When a substrate-free film with 6 layers of cations cut parallel to (100) from a theta-phase Al2O3 crystal (C2/m) (indexed on a 11.8 × 2.9 × 5.6 Å cell, 2×1 cell, with 2 × (O replaced by 2 F) on each face per 33 Å² cell) is calculated with one-shot HSE06 on r2SCAN+rVV10 orbitals and geometries (remark: not checked against measurements), the γ_surf (mean of both faces, relative to the crystal and free HF and H2O at 0 K) is 0.07 J m⁻², the energy relative to the bulk α (corundum, R-3c) phase and free HF and H2O at 0 K is 57.6 meV per cation, the energy of the crystal that it was cut from relative to the bulk α (corundum, R-3c) phase is 45.1 meV per cation, the energy of the exchange reaction between the bare film and HF, evolving H2O, per O replaced by 2 F (negative if exothermic) is -0.613 eV and the shift in bulk-based ionization potential from the bare-slab value (averaged over both surfaces) is 1.86 eV.

When a slab model of the cubic HfO2 (100) surface (Fm-3m, free-standing, 2 cation layers) (pristine surface, fixed symmetry) is calculated with LDA on r2SCAN+rVV10 geometries (remark: not checked against measurements; keeps its phase only while its symmetry is held), the γ_surf (mean of both faces) is 3.27 J m⁻², the energy above the bulk monoclinic (P21/c) polymorph is 2758.4 meV per cation and the magnitude of the vacuum potential step across the slab is 0.00 eV.

When a free-standing ZrO2 slab (parent phase: monoclinic P21/c, orientation: (-101), cation layers: 8) (with 3 adsorbed HF per face in a 35 Å² surface unit cell) is calculated with r2SCAN+rVV10 (remark: not checked against measurements), the γ_surf (mean of both faces, relative to the crystal and free HF at 0 K) is -0.96 J m⁻², the E_rel w.r.t. monoclinic P21/c bulk and HF(g) at 0 K is -264.0 meV per cation and the ΔE_ads per HF vs. the bare slab (exothermic if negative) is -1.922 eV.

When a substrate-free Hf0.5Zr0.5O2 film with a thickness of 12 cation layers, cut parallel to the (001) plane of the polar Pca21 crystal (polar direction c, Hf/Zr/Hf/Zr plane sequence, per 26 Å² cell the positive face gains 1 F⁻ and the negative face has as many O replaced with F) is calculated with LDA on r2SCAN+rVV10 geometries (remark: not checked against measurements), the γ_surf (mean of both faces, relative to the crystal and free HF and H2O at 0 K) is 1.18 J m⁻², the ΔE vs. bulk m-phase (P21/c) and free HF and H2O at 0 K is 205.7 meV per cation, the E_rel of the parent crystal (reference: bulk monoclinic P21/c) is 43.9 meV per cation and the vacuum level (VL) offset of the +P face with respect to the −P face is -0.53 eV.